| formula | space group | system | theory | remark | surface formation energy [J m-2] |
|---|---|---|---|---|---|
| tetragonal Cd4 Fe1 O1 Se4 (100) | No. 82 | t_film = 18.1 Å | HSE06 hybrid DFT | doubtful: it includes the strain energy of another functional's geometry | 0.6 |
| monoclinic Bi1 Se5 Y6 (010) | No. 12 | t_film = 6.1 Å | PET-OMat-S (machine-learned potential) | - | 0.8 |
| monoclinic O4 Ti1 W1 (001) | No. 4 | t_film = 10.1 Å | HISS+SOC | doubtful: it includes the strain energy of another functional's geometry | 1.3 |
| orthorhombic Al1 N2 Y1 (010) | No. 33 | t_film = 14.0 Å | DFT-LDA | doubtful: it includes the strain energy of another functional's geometry | 1.7 |
| trigonal Hf1 N1 Zr1 (11-20) | No. 156 | t_film = 4.8 Å | mBEEF | doubtful: it includes the strain energy of another functional's geometry | 2.0 |
| monoclinic Bi2 Rh2 Sr1 (010) | No. 11 | t_film = 7.1 Å | PET-OMAD-S (machine-learned potential) | - | 0.7 |
| tetragonal Au8 Pd1 (110) | No. 139 | t_film = 18.2 Å | HSE06 hybrid DFT | doubtful: it includes the strain energy of another functional's geometry | 1.0 |
| AuCu3-type UPb3 (111) | No. 221 | t_film = 10.9 Å | DFT-LDA | not the ground state; doubtful: it includes the strain energy of another functional's geometry | 0.7 |
| tetragonal Ag1 Cu2 Pt1 (110) | No. 123 | t_film = 7.9 Å | DFT (PBEsol) | - | 1.7 |
| cubic Ge1 Hf1 Ni1 (110) | No. 216 | t_film = 12.3 Å | HSE06 hybrid DFT | doubtful: it includes the strain energy of another functional's geometry | 2.4 |
| orthorhombic Ge2 Hf1 O8 Sn1 (100) | No. 44 | t_film = 9.8 Å | SG4 | doubtful: it includes the strain energy of another functional's geometry | 0.9 |
| tetragonal Mg1 Rh3 V2 (101) | No. 123 | t_film = 10.9 Å | r2SCAN meta-GGA | - | 2.1 |
| Pt4Ni5 | C2/m | (110) surface, 10.0 Å film | r2SCAN meta-GGA | - | 2.3 |
| orthorhombic ordered Mg0.2Zn0.8Se0.8Te0.2 (100) | No. 44 | t_film = 8.2 Å | DFT (PBEsol) | - | 0.4 |
| HfTi2Sb | Cmcm | (001) surface, 7.8 Å film | r2SCAN meta-GGA | - | 1.9 |
| zircon-type TmCrO4 (110) | - | t_film = 5.0 Å | PET-OMat-S (machine-learned potential) | - | 0.6 |